Computed values

Q: What does r²SCAN give for lattice diffusion of Sn in fcc Ir (remark: this method missed its lab check)?
A: The E(substitutional Sn) − E(most stable Sn state there) is 0.00 eV and the relative energy of the substitutional Sn–vacancy pair on Ir sites, referenced to the most stable Sn state there is 1.21 eV.